We ran r²SCAN on the carbon interstitial in anti-bixbyite Zn3N2 and found that its excess volume of the cell with one added C atom over the pristine cell is 18.2 Å3 and its net spin moment change of the simulation cell after inserting one carbon atom is 0.81 μB.